First-principles data

Q: What does LDA give for a (0001)-oriented surface of Ni3Sn-type AlLa3 (5.4 Å thick)?
A: The DOS within ~0.2 eV of EF is 1.359 states/eV per atom.